Calculated properties

According to r2SCAN+rVV10, RbCeHgSe₃ (space group Cmcm, orthorhombic) has an average volume per atom of 30.8 Å³ per atom.
At the r2SCAN level, CsAuI₂ (space group I4₁/amd, tetragonal) shows an average volume per atom of 47.9 Å³ per atom.
According to r2SCAN, NiZr₂S₄ (space group Pm, monoclinic) has a net spin moment of 0.00 μB/atom.
According to r2SCAN+U, PbFe₂O₄ (space group I-4, tetragonal) has a net spin moment of 0.00 μB/atom.
According to PBE, TaRuP (space group Pnma, orthorhombic) has a theoretical density of 12.22 g/cm^3, an E_coh of 6.91 eV per atom and a N(EF) of 0.23 per eV per atom.
According to r2SCAN, Si3As2P (space group P2/m) has a net spin moment of 0.00 μB/atom.
According to PBE against the same mixture, Ru₈B₇P (space group Amm2, orthorhombic) (compare: mixture) has a formation energy from competing phases (GGA-PBE) of 29 meV per atom.
According to r2SCAN, La3YN4 (space group P4/mmm) has an enthalpy of formation of -1.59 eV per atom.
At the r2SCAN+U level, AgMnF3 (space group Imma) shows an enthalpy of formation of -2.24 eV per atom.
At the HSEsol level, Cu2CdHfTe4 (space group Pma2) shows a net spin moment of 0.00 μB/atom.
At the HSEsol level, LiBaBSe₃ (space group P2₁2₁2₁, orthorhombic) shows a calculated energy band gap of 3.72 eV.
According to r2SCAN, Cu₂Mn₂GeS₅ (space group C2, monoclinic) has a theoretical density of 4.03 g/cm^3 and an E_coh of 3.97 eV per atom.